crystal	system	method	⟨d(F-Mg)⟩ to the surface before the kick [Å]	net Bader charge of the kicked fluorine atom prior to recoil [e]	average net atomic charge (Bader) per Mg atom bonded to it before the recoil is applied [e]
initially bare MgO(100), with O replaced by 2 F at 0.7 per nm²	recoil ejection of F from the surface, topmost F, bonded to 2 Mg atoms of the slab, initial velocity along the outward normal, 1.41 nm² supercell, T = 0 K	DFT (r2SCAN)	2.04	-0.89	1.70